| formula | symmetry | system | method | remark | result |
|---|---|---|---|---|---|
| amorphous In-Zn oxide (In:Zn = 2:1) | - | O atom (bonded to 2 In and 1 Zn; to 1 In and 2 Zn without the defect; 3.00 Å from the defect) at interstitial H (charge -1; as H on metal; nearest metals Zn at 1.6 Å, Zn at 1.7 Å, In at 2.9 Å, In at 3.3 Å and Zn at 3.6 Å) | DFT-r2SCAN | such values missed their lab check; a learned potential made the glass; usually not the lowest form at this charge; includes a lasting rearrangement of the glass | NQCC C_Q for ¹⁷O 6.17 MHz; η (EFG) 0.54 |
| the product complex of the gas-phase ligand exchange Zr(N(CH3)2)4 + SiH2Cl2 → Zr(N(CH3)2)3Cl + SiH2ClN(CH3)2 | - | singlet | ωB97M-V//ωB97X-D3(BJ) | not checked against measurements | ΔH(298 K) relative to separated reactants -146.7 kJ/mol |
| beta-Ga$_{2}$O$_{3}$ | - | H$_{i}$–C$_{O}$, on the O site with 3 Ga neighbours at a mean 1.91 Å, net spin 0 μB at charge +3 and 1 μB at charge +2, in a metastable form at charge +3 | DD-r²SCAN | it has rearranged away from the named sites; one charge is never the lowest (negative U); from an extrapolated curve; such barriers missed their lab check, and real ones can be far lower | classical electron capture barrier at charge +3 from the configuration coordinate diagram 0.46 eV |
| monoclinic HfO2 | P21/c | Al on Hf's site next to interstitial Cu, charge +3, spin 1/2, about C1 symmetry, nucleus: Cu with 5 O at 1.80 to 2.36 Å, 1 Al at 2.53 Å and 1 Hf at 2.68 Å, part of the defect, 3.24 Å from the atom with the most spin | PBEsol on HSE06 geometries | - | Voronoi atomic spin population ρ 0.004 electrons |
| β-Si$_{3}$N$_{4}$(0001) surface terminated with 6.0 NH$_{2}$ and 6.0 NH per nm² | - | band of the scissor of NH2 bonded to Si (one mode per cell) at the reacting site after the step N-HfCl3* + N2H4 → N-HfCl2(NHNH2)* + HCl (earlier: HfCl4 binds at N-H and loses Cl as HCl), 1.5 nm² cell | DFT-PBEsol | not checked against measurements; the product may have lower forms; rough, from few k-points | I$_{IR}$ per cell (in-plane, x + y) 150 km/mol |
| an As vacancy near the interface of HfO2 on GaAs(110) | - | 5.0 Å into the GaAs from interface 1, the upper (110) face of GaAs against HfO2, at a site bonded to 4 Ga | TASK | one site in one model; the same calculation in HSE06 missed its lab check | effective correlation energy U_eff at charge state +2 -0.42 eV; effective correlation energy U_eff at charge state +1 1.21 eV; effective correlation energy U_eff at charge state 0 0.00 eV |
| wurtzite AlN(0001) thin-film capacitor with its top and bottom Al(111) electrodes shorted together | - | 8 cation planes thick, fcc Al strained to fit the film, abrupt single-domain model, polarized from bottom to top, with one N vacancy in the layer of cation plane 6 from the bottom, one per 58 Å², neutral cell, planes counted from the interface that the polarization points away from | r²SCAN+rVV10 | not checked against measurements; an electrode reconstructed | layer-resolved density of states at E$_{F}$ for cation layer 1 0.0035 per eV per cation; layer-resolved density of states at E$_{F}$ for cation layer 2 0.00034 per eV per cation; layer-resolved density of states at E$_{F}$ for cation layer 3 3.6e-05 per eV per cation; layer-resolved density of states at E$_{F}$ for cation layer 4 2.1e-05 per eV per cation; layer-resolved density of states at E$_{F}$ for cation layer 5 0.00010 per eV per cation; layer-resolved density of states at E$_{F}$ for cation layer 6 0.00056 per eV per cation |
| clean InAs(001)-β2(2×4) | - | neutral Si atom on In's site, 2.96 nm² cell | RPBE//r²SCAN+rVV10 | r2SCAN+rVV10 missed its lab check | segregation energy from layer 6 to a fourfold site in layer 2, negative if favored -0.04 eV; segregation energy from layer 6 to a threefold site in layer 2, negative if favored 0.31 eV; segregation energy to the 4th atomic layer from the 6th (negative = energetically favored) -0.13 eV |